Calculated properties

Crystal  Symmetry  Case  Method  Remark  Result
the third transition state in the aqueous cleavage of the Si-N bond of Si(NH2)2-NH in the ring Si(NH2)2NH(SiH2NH)2 (a cluster model of silicon nitride) by H3PO4  -  3 further explicit waters, etchant at 1 mol/L, associative path; at this point: Si-N breaks  B3LYP-D4/C-PCM  -  Si-N distance (bond to the leaving group) 2.540 Å; magnitude of the imaginary frequency 135 cm-1
amorphous Ga-Zn oxide (Ga:Zn = 1:2)  -  O atom (bonded to 1 Ga and 2 Zn; 2.93 Å from the defect) at interstitial H (charge -1; as H on metal; nearest metals Zn at 1.6 Å, Zn at 1.8 Å, Zn at 2.8 Å, Zn at 3.2 Å and Ga at 3.3 Å)  HSE06 on r²SCAN geometries  such values missed their lab check; a learned potential made the glass; usually not the lowest form at this charge; includes a lasting rearrangement of the glass  quadrupole coupling C_Q of ¹⁷O 4.81 MHz
aluminum nitride (AlN)  No. 186  Al vacancy at the threading screw (c-type) dislocation, pure screw, b = [0001] along its own line, minimum-energy core found, single defect in a cell 10.0 Å long along the line  HSE06 on r²SCAN geometries  not checked against measurements  transition level above the bulk valence band (-2/-3, in the bulk) 2.93 eV
monoclinic HfO2  P21/c  Zr on Hf's site next to interstitial O, charge +2, atom: Zr with 7 O at 2.05 to 2.41 Å, part of the defect  r²SCAN ΔSCF  such values missed their lab check, which had only other elements  initial-state part of the Zr 3d shift (relative to Zr on Hf's site at charge 0) 0.63 eV
Zr5AlSn3 intermetallic  No. 193  r2SCAN lattice parameters and atomic positions  LAK + Boltzmann transport with a constant mean free path  the same calculation in r2SCAN missed its lab check; so anisotropic that a polycrystal's value can lie far from the mean  ordinary weak-field Hall coefficient at 295 K (negative if electron-like) (field along a) -1.62 ×10⁻¹⁰ m³/C; ordinary weak-field Hall coefficient at 295 K (negative if electron-like) (field along c) 1.35 ×10⁻¹⁰ m³/C; ordinary weak-field Hall coefficient at 295 K (negative if electron-like) (averaged over directions) -0.630 ×10⁻¹⁰ m³/C
gaseous AlH2(OEt)⁺  -  doublet, cation of: ethoxodihydridoaluminium  ωB97X-D3(BJ)  -  zero-point energy 2.176 eV
La7Ni16 intermetallic  No. 121  r2SCAN lattice parameters and atomic positions  r²SCAN + Boltzmann transport with a constant mean free path  not checked against measurements  transverse orbital magnetoresistance Δρ/ρ (averaged over three axes, with field times mean free path at 100 T nm) 4.1 %; transverse orbital magnetoresistance Δρ/ρ (averaged over three axes, with field times mean free path at 1000 T nm) 100 %; longitudinal orbital magnetoresistance Δρ/ρ (averaged over three axes, with field times mean free path at 100 T nm) 2.1 %; longitudinal orbital magnetoresistance Δρ/ρ (averaged over three axes, with field times mean free path at 1000 T nm) 38 %
Al  Fm-3m  in uniaxial strain normal to (110), lateral lattice held  r²SCAN  past the first instability in r2SCAN  stiffness of the softest long-wavelength acoustic wave (at 18% tensile strain) -0.4 GPa; stiffness of the softest long-wavelength acoustic wave (at 21% tensile strain) -0.8 GPa
Sb_Ru defect 1.3 Å beneath the Al-terminated (100) surface of RuAl  -  -  BEEF-vdW on rescaled rev-vdW-DF2 geometries  the same calculation in rev-vdW-DF2 missed its lab check on pure metals; metastable, as the impurity lies over 1 eV lower away from the site  substitution energy (Sb taken from gaseous SbH3 minus 3/2 H2, Ru returned to solid Ru) 1.56 eV; segregation energy (from the like site 4.3 Å deep, negative if this site is favored) 1.23 eV
quartz (silica)  No. 154  F_{i}-H_{i} pair, charge +1, spin 1/2, about C1 symmetry, nucleus: Si with 4 O at 1.59 to 1.69 Å, 1.69 Å from the atom with the most spin  DD-PBE0 on HSE06 geometries  HSE06, which gave the structure, may spread the hole too far; the isotropic part lacks core polarization  isotropic ²⁹Si hyperfine coupling a 26.4 MHz; axial ²⁹Si hyperfine coupling b (A∥ = a + 2b) -0.73 MHz
ZrCu2Cd intermetallic  No. 225  r2SCAN lattice parameters and atomic positions  PBEsol + Boltzmann transport with a constant relaxation time  the same calculation in r2SCAN missed its lab check on Hall coefficients for a constant mean free path  ordinary weak-field Hall coefficient at 295 K (negative if electron-like) 1.03 ×10⁻¹⁰ m³/C
amorphous InGaZnO4  -  O atom (neighbours Ga at 1.85 Å (which has 4 O), Zn at 1.89 Å (3 O), Zn at 1.97 Å (4 O); 2.65 Å from the defect) at interstitial H (charge 0; as H on metal; nearest metals Zn at 1.7 Å, Zn at 1.7 Å, Ga at 3.1 Å, Ga at 3.2 Å and Zn at 3.4 Å)  LAK on r²SCAN geometries  a learned potential made the glass; the structure isn't a minimum in HSE06; this form is never the stable one in HSE06  isotropic ¹⁷O hyperfine coupling -12.8 MHz; principal ¹⁷O hyperfine value (smallest in size) 0.9 MHz; principal ¹⁷O hyperfine value (middle in size) 1.1 MHz; principal ¹⁷O hyperfine value (largest in size) -40.5 MHz